compound	symmetry	case	functional	remark	E_vac − E_F [eV]
(0001) Rh₃Ta surface	P6₃/mmc	8.8 Å thick layer	r2SCAN+SOC	-	4.93
(11-20) Au₂BaGa₂Hf surface	P-6m2	8.9 Å thick layer	r2SCAN	-	3.53
Mg2YAs2	P-3m1	(10-11) surface, 13.1 Å film	r2SCAN+D3(BJ)+SOC	-	2.35
BaCa3Pd	-	(10-10) film, about 14 Å thick (on the ordered crystal's own axes), with Sr for the outermost Ba	PBEsol	-	2.73
(11-20) CN₂NbTa₂ surface	P3m1	8.9 Å thick layer	vdW-DF3-opt1	-	4.55
(10-11) Se₃Sn₂ surface	R-3c	8.7 Å thick layer	rMGGAC	doubtful: the run may have ended in a false, metastable or unconverged electronic or spin state	5.11
(001) In₂IrLa surface	Cmcm	12.2 Å thick layer	r2SCAN+SOC	-	3.90
(001) Nb₄SbSe₈ surface	F-43m	10.6 Å thick layer	r2SCAN	-	4.87
(11-20) Ni₄Pt₃ surface	R3m	6.6 Å thick layer	PBEsol	-	4.94
(110) ordered RuGe₀.₅Si₀.₅ surface	Fm-3m	4.2 Å thick layer	r2SCAN	-	4.74
B₂Ru	-	(110) slab, approximately 7 Å thick	vdW-DF-C09	-	5.43
TeSe	P212121	(010) surface, 13.1 Å film	r2SCAN	-	5.04
(100) Ge₂TaZr₂ surface	P4/mbm	10.4 Å thick layer	HSE06	-	3.78
(100) AlIrO₄ surface	Cmmm	6.2 Å thick layer	PBEsol	-	7.04
Sr4Mg3Al	P4/mmm	(110) surface, 14.3 Å film	PBEsol	-	2.83
Cu8Al	I4/mmm	(100) surface, 7.6 Å film	r2SCAN+D3(BJ)-ATM	-	4.48
(100) CoLaSr surface	Cmcm	7.8 Å thick layer	HSE06	-	2.60
(100) Mg₂ScZn surface	I4/mmm	6.8 Å thick layer	LDA	-	3.83
(001) AgCeSi₂ surface	Cmcm	4.1 Å thick layer	r2SCAN	doubtful	3.98
ScAu5	C2/m	(010) surface, 8.1 Å film	r2SCAN	-	4.49
AgSnBi	R-3m	(11-20) surface, 4.5 Å film	r2SCAN	-	4.35
(100) Ga₂IrLaPd surface	P4/nmm	8.5 Å thick layer	HSE06	-	3.73
BaGa2Si2	Cmcm	(100) surface, 8.5 Å film	PBEsol	-	3.53
(110) B2 SeTh surface	-	20.4 Å thick layer	PBEsol	-	2.68